Simulation summary

* Ba2Zn3In4Sn (P-4m2, No. 115), Sr dopant on a Ba site (SrBa), 25% Sr: rMS-RPBEl (remark: doubtful: the k-mesh, or the interpolation on it, may be too coarse) density of states N(E) averaged over approximately EF ± 0.4 eV 0.348 states/eV per atom
* Ti4Si2CN (P-3m1, No. 164), neutral vacant Ti site (VTi) (next to 3 N), 32-atom cell: r2SCAN meta-GGA density of states N(E) averaged over approximately EF ± 0.4 eV 0.382 states/eV per atom
* HfMoN2 (P-6m2, No. 187), neutral N antisite on the Hf site (NHf), 32-atom cell: DFT (PBEsol) density of states N(E) averaged over approximately EF ± 0.4 eV 0.464 states/eV per atom
* BaLaBi (I4/mmm), neutral La-on-Ba antisite, 30-atom cell: HSE06 hybrid DFT density of states N(E) averaged over approximately EF ± 0.4 eV 0.943 states/eV per atom
* ordered BaMg0.5Zn1.5Au2 (P-4m2, No. 115), neutral vacant Zn site (VZn) (4-fold site), 30-atom cell: r2SCAN+D3(BJ) density of states N(E) averaged over approximately EF ± 0.4 eV 0.463 states/eV per atom
* HfNb2AlC2 (P6_3/mmc, No. 194): r2SCAN meta-GGA density of states N(E) averaged over approximately EF ± 0.4 eV 0.283 states/eV per atom
* Pt2Sn3 (P6_3/mmc, No. 194), Rh dopant on a Sn site (RhSn) (6-fold site), 5.56% Rh: r2SCAN meta-GGA density of states N(E) averaged over approximately EF ± 0.4 eV 0.365 states/eV per atom
* Ta3Nb4N7 (Amm2): HSE06 hybrid DFT density of states N(E) averaged over approximately EF ± 0.4 eV 0.033 states/eV per atom
* Hf4SnGe (P4/mcc): r2SCAN+D3(BJ)-ATM density of states N(E) averaged over approximately EF ± 0.4 eV 0.406 states/eV per atom
* La8SbPTe6 (C2/m, No. 12): r2SCAN meta-GGA density of states N(E) averaged over approximately EF ± 0.4 eV 0.565 states/eV per atom, ΔH_mix relative to La4PTe3 (R-3m) and La4SbTe3 (R-3m) 4.988 meV/atom
* Mg2Au3Ag2Hg2 (Cm, No. 8): r2SCAN-L density of states N(E) averaged over approximately EF ± 0.4 eV 0.261 states/eV per atom
* ordered Hf1.5Zr2.5InBi (Imm2, No. 44): r2SCAN meta-GGA density of states N(E) averaged over approximately EF ± 0.4 eV 0.694 states/eV per atom, ΔH_mix relative to Hf4InBi (Cmmm) and Zr4InBi (Cmmm) 2.300 meV/atom
* YFe2GeP (I4mm, No. 107), neutral vacant Y site (VY), 25-atom cell: r2SCAN meta-GGA (remark: doubtful: the average over energy may be far from the value at the Fermi level itself, and can even change the other way) density of states N(E) averaged over approximately EF ± 0.4 eV 0.702 states/eV per atom
* CrB-type ScSi (Cmcm, No. 63), Ta dopant on a Sc site (TaSc), 1 in 14: HSE06 hybrid DFT density of states N(E) averaged over approximately EF ± 0.4 eV 0.382 states/eV per atom
* TaW3S5Te3 (Pm): rVV10 density of states N(E) averaged over approximately EF ± 0.4 eV 0.405 states/eV per atom
* WVS3Te (P3m1, No. 156), As dopant on a S site (As_S) (site 5 of 6), 1 in 18: r2SCAN meta-GGA density of states N(E) averaged over approximately EF ± 0.4 eV 0.241 states/eV per atom, spin polarization P close to the Fermi level -33.36 %, M_tot per cell 4.17 Bohr magnetons, highest spin moment of any atom 0.918 Bohr magnetons
* VPdNi4 (F-43m), Au substituting for Pd, 1 in 4: HISS density of states N(E) averaged over approximately EF ± 0.4 eV 0.542 states/eV per atom
* D019 Ti3In (P6_3/mmc, No. 194), Zn dopant on an In site (ZnIn), 1 in 6: r2SCAN+D3(BJ) density of states N(E) averaged over approximately EF ± 0.4 eV 1.129 states/eV per atom
* BaSrCoWO6 (F-43m): r2SCAN meta-GGA (remark: not the ground state; doubtful: the run may have ended in a false, metastable or unconverged electronic or spin state) density of states N(E) averaged over approximately EF ± 0.4 eV 0.331 states/eV per atom, spin polarization P close to the Fermi level -99.90 %
* NbV2 (P63/mmc), Mo substituting for V (6-fold site), 12.5% Mo: MVS density of states N(E) averaged over approximately EF ± 0.4 eV 0.739 states/eV per atom
* Ca2Cu3AlGe4 (P-4m2, No. 115): HSE06 hybrid DFT density of states N(E) averaged over approximately EF ± 0.4 eV 0.234 states/eV per atom, Hill-averaged shear modulus GH 45.16 GPa, isotropic Young's modulus in the Voigt–Reuss–Hill (VRH) scheme 113.6 GPa, C11 128.9 GPa, C12 50.40 GPa, C13 44.71 GPa
* ordered Hf0.8Zr0.2S0.2Te1.8 (Cm, No. 8): vdW-DF3-opt2 density of states N(E) averaged over approximately EF ± 0.4 eV 0.264 states/eV per atom
* BaLa3Ag4 (P4/mmm, No. 123), In dopant on an Ag site (InAg), 1 in 16: DFT (PBEsol) density of states N(E) averaged over approximately EF ± 0.4 eV 0.972 states/eV per atom
* ordered TaMoSe3.5Te0.5 (Pm, No. 6), neutral vacant Ta site (VTa) (next to 4 Se and 2 Te), 24-atom cell: rVV10 density of states N(E) averaged over approximately EF ± 0.4 eV 0.567 states/eV per atom
* Ti6N (P-31m, No. 162): SG4 density of states N(E) averaged over approximately EF ± 0.4 eV 0.980 states/eV per atom
* Fe3Ge (Fm-3m), Ta substituting for Fe (next to 4 Fe and 4 Ge), 1 in 24: r2SCAN+rVV10 density of states N(E) averaged over approximately EF ± 0.4 eV 0.687 states/eV per atom, spin polarization P close to the Fermi level -46.38 %, M_tot per cell 54.27 Bohr magnetons, highest spin moment of any atom 2.816 Bohr magnetons
* Co3PtNi2 (I4_1/amd, No. 141): DFT (PBEsol) density of states N(E) averaged over approximately EF ± 0.4 eV 1.168 states/eV per atom, spin polarization P close to the Fermi level -61.08 %, Hill-averaged shear modulus GH 116.2 GPa, isotropic Young's modulus in the Voigt–Reuss–Hill (VRH) scheme 300.1 GPa, C11 332.0 GPa, C12 185.4 GPa
* Fe3CoPtNi3 (Fmmm), neutral Fe vacancy (next to 2 Co, 2 Fe, 6 Ni and 2 Pt), 32-atom cell: HSEsol density of states N(E) averaged over approximately EF ± 0.4 eV 0.255 states/eV per atom, spin polarization P close to the Fermi level -28.11 %, M_tot per cell 53.26 Bohr magnetons, highest spin moment of any atom 3.403 Bohr magnetons
* AlB2-type MgB2, Nb dopant on a Mg site (NbMg), 1 in 8: HISS density of states N(E) averaged over approximately EF ± 0.4 eV 0.179 states/eV per atom
* L12 VPd3, Mo dopant on a vanadium site (Mo_V), 25% Mo: HSE06 hybrid DFT (remark: doubtful: the average over energy may be far from the value at the Fermi level itself, and can even change the other way) density of states N(E) averaged over approximately EF ± 0.4 eV 0.374 states/eV per atom, spin polarization P close to the Fermi level 29.47 %
* Zr2NbMoS8 (Imm2), neutral S vacancy (site 4 of 4), 24-atom cell: HSE12s density of states N(E) averaged over approximately EF ± 0.4 eV 0.289 states/eV per atom
* Ba2SrIn (P4mm, No. 99), Ca dopant on a Ba site (CaBa) (12-fold site), 1 in 16: HSE06 hybrid DFT density of states N(E) averaged over approximately EF ± 0.4 eV 0.970 states/eV per atom